| formula | case | functional | remark | result |
|---|---|---|---|---|
| a regular Si atom (as a self-trapping site) near the interface of amorphous HfO2 on amorphous SiO2 | 2.9 Å into the amorphous SiO2 from interface 1, at a site bonded to 4 O, Fermi level at the VBM of amorphous HfO2 | r²SCAN | one site in one model; a nearby site is lower; not converged with the cell's size; not checked against measurements | formation energy from the neutral site as built, charge -2 10.36 eV |
| a regular Si atom (as a self-trapping site) near the interface of HfO2/nitrided SiO2 on Si(001) | 2.9 Å into the amorphous SiO2 from interface 3, the second interface of SiO2 with HfO2, at a site bonded to 4 O, Fermi level at the VBM of Si | HISS | one site in one model; not checked against measurements | formation energy from the neutral site as built, charge 0 0.00 eV |
| regular O atom (as a self-trapping site) near the interface of SiO2 on the polar faces of 4H-SiC | 0.9 Å into the amorphous SiO2 from interface 1, the Si face, (0001), of 4H-SiC against SiO2, at a site bonded to 2 Si, Fermi level at the VBM of 4H-SiC | r²SCAN | one site in one model; not checked against measurements | formation energy from the neutral site as built, charge 0 0.00 eV |